Within PBEsol, Na2O (space group Pnma) is found to have a lowest zone-center optical phonon frequency (negative if imaginary) of 90.17 1/cm, a mean κ_lat (T = 300 K) of 1.743 W/(m·K) and a directionally averaged lattice thermal conductivity at 300 K without isotope scattering of 1.744 W/(m·K). CoAgCu3 (space group R3m) was studied in r²SCAN, where its lowest zone-center optical phonon frequency (negative if imaginary) equals 52.08 1/cm. CaZn4Se4Te (space group Imm2) was studied in r²SCAN, where its lowest zone-center optical phonon frequency (negative if imaginary) equals 27.52 1/cm, its relative permittivity εr (electronic contribution, averaged over directions) equals 6.106 and its long-wavelength refractive index n∞ averaged over polarisation directions equals 2.471. ordered Ga0.8Al0.2As0.6Sb0.4 (space group R3m) (+2.4% biaxial strain in (10-10), no Poisson relaxation) was studied in PET-OMAD-S+D3(BJ) (machine-learned potential), where its lowest zone-center optical phonon frequency (negative if imaginary) equals 35.75 1/cm.